First-principles data

Task: estimate the r2SCAN+rVV10 result for the polar Pca2₁ phase of HfO2 with 6.25 cat.% Ca and 12.5 cat.% Ta (stress-free, one quasi-random Hf26Ta4Ca2O64 cell).
Answer: mean Ta charge state from Bader partitioning, positive for electron loss 3.04 e, mean Hf charge state from Bader partitioning, positive for electron loss 2.73 e, mean Ca charge state from Bader partitioning, positive for electron loss 1.58 e and mean O charge state from Bader partitioning, positive for electron loss -1.35 e

Q: What does r2SCAN+rVV10 give for Ba/Ta co-doped tetragonal ZrO2 (P42/nmc) with 6.25% Ba and 12.5% Ta on the cation sites (stress-free, one quasi-random Zr26Ta4Ba2O64 cell) (remark: the tetragonal cell is distorted, and is tetragonal only on average)?
A: The mean Ta charge state from Bader partitioning, positive for electron loss is 3.03 e, the mean Zr charge state from Bader partitioning, positive for electron loss is 2.69 e, the mean Ba charge state from Bader partitioning, positive for electron loss is 1.55 e and the mean O charge state from Bader partitioning, positive for electron loss is -1.33 e.